Ge3S2Se in P-3m1
functional: PBEsol
density ρ: 5.056 g/cc
average nearest-neighbor distance: 2.691 angstrom
unit-cell parameter a: 3.826 angstrom
unit-cell parameter c: 9.351 angstrom
mean distance d_avg of the 6 nearest atoms from the Ge site: 2.704 angstrom

tetragonal Hf2Ba2N3Cl3 in P-4m2
functional: PBE
density ρ: 6.058 g/cc
average nearest-neighbor distance: 2.462 angstrom
unit-cell parameter a: 4.374 angstrom
unit-cell parameter c: 11.18 angstrom
mean distance d_avg of the 2 nearest atoms from the Cl site: 2.700 angstrom

CaCdO2 in P4/mmm
functional: PBEsol
density ρ: 5.767 g/cc
average nearest-neighbor distance: 2.364 angstrom
unit-cell parameter a: 3.352 angstrom
unit-cell parameter c: 4.728 angstrom
mean distance d_avg of the 5 nearest atoms from the Cd site: 2.368 angstrom

Cd2Ga3Al3 in P-4m2
functional: PBEsol
density ρ: 5.825 g/cc
average nearest-neighbor distance: 2.928 angstrom
unit-cell parameter a: 4.141 angstrom
unit-cell parameter c: 8.560 angstrom
mean distance d_avg of the 12 nearest atoms from the Cd site: 2.961 angstrom

orthorhombic SnHfS4 in Cmmm
functional: PBE
density ρ: 5.014 g/cc
average nearest-neighbor distance: 2.526 angstrom
unit-cell parameter a: 8.568 angstrom
cell parameter along the b axis: 8.720 angstrom
unit-cell parameter c: 3.771 angstrom
closest interatomic contact involving tin: 2.536 angstrom

spinel MgGa2O4 in Fd-3m, +3% biaxial strain in the (001) plane
functional: LDA
density ρ: 5.212 g/cc
average nearest-neighbor distance: 1.961 angstrom
shortest Mg nearest-neighbour distance: 1.975 angstrom
longest Mg–neighbour distance in the first coordination sphere: 1.975 angstrom
strain component in the direction normal to (001): -3.747 %
measured: unstrained MgGa2O4 (spinel, Fd-3m): density = 5.298 g/cm³ (X-ray density)

tetragonal gold dioxide (AuO2) in P4_2/mnm
functional: r2SCAN
density ρ: 10.68 g/cc
average nearest-neighbor distance: 2.016 angstrom
unit-cell parameter a: 4.578 angstrom
unit-cell parameter c: 3.398 angstrom
closest interatomic contact involving gold: 2.016 angstrom

hexagonal HgPbS2 in P-6m2
functional: r2SCAN+rVV10
density ρ: 6.095 g/cc
average nearest-neighbor distance: 2.578 angstrom
unit-cell parameter a: 4.159 angstrom
unit-cell parameter c: 17.16 angstrom
mean distance d_avg of the 3 nearest atoms from the Hg site: 2.433 angstrom

trigonal ordered MoS1.5Se0.5 in P3m1
functional: r2SCAN+D3(BJ)
density ρ: 5.499 g/cc
average nearest-neighbor distance: 2.423 angstrom
unit-cell parameter a: 3.201 angstrom
unit-cell parameter c: 12.49 angstrom
mean distance d_avg of the 6 nearest atoms from the Mo site: 2.432 angstrom

orthorhombic Sn3HfO8 in Immm
functional: PBE
density ρ: 7.243 g/cc
average nearest-neighbor distance: 2.092 angstrom
unit-cell parameter a: 6.838 angstrom
cell parameter along the b axis: 6.864 angstrom
unit-cell parameter c: 12.95 angstrom
mean distance d_avg of the 6 nearest atoms from the Sn site: 2.096 angstrom

ScTaO4 in P-4m2
functional: PBE
density ρ: 7.407 g/cc
average nearest-neighbor distance: 2.024 angstrom
unit-cell parameter a: 3.519 angstrom
unit-cell parameter c: 5.247 angstrom
mean distance d_avg of the 4 nearest atoms from the Sc site: 2.064 angstrom

3C-silicon carbide in F-43m, biaxially strained by +1% in the (001) plane
functional: PBE
density ρ: 3.115 g/cc
average nearest-neighbor distance: 1.908 angstrom
shortest Si nearest-neighbour distance: 1.908 angstrom
longest Si–neighbour distance in the first coordination sphere: 1.908 angstrom
strain component in the direction normal to (001): -0.680 %
measured: unstrained SiC (3C, F-43m): density = 3.2 g/cm³ (300 K)